Simulation summary

BH2 on Mo(110) in the presence of preadsorbed Cp (2.3 × 10¹⁴ cm⁻²), 1.75 nm² cell
functional: optB88-vdW//rev-vdW-DF2
remark: the same calculation in rev-vdW-DF2 missed its lab check on clean surfaces; the clean surface's cell may differ in width
change in adsorption energy relative to the clean surface (positive = weaker binding): -0.08 eV

CHOH adsorbed on Ru(10-15) precovered with 1.2 dmpd per nm², 1.69 nm² cell, dmpd: 2,4-dimethylpentadienyl
functional: RPBE//rev-vdW-DF2
remark: the same calculation in rev-vdW-DF2 missed its lab check on clean surfaces; the clean surface's cell may differ in width
change in adsorption energy relative to the clean surface (positive = weaker binding): 0.00 eV